- Tl2HgGeTe4 (space group I-42m): r²SCAN+rVV10 Tl-projected ⟨ω<sub>ph</sub>⟩ 38 1/cm, Hg-projected ⟨ω<sub>ph</sub>⟩ 57 1/cm, Ge-projected ⟨ω<sub>ph</sub>⟩ 173 1/cm, Te-projected ⟨ω<sub>ph</sub>⟩ 90 1/cm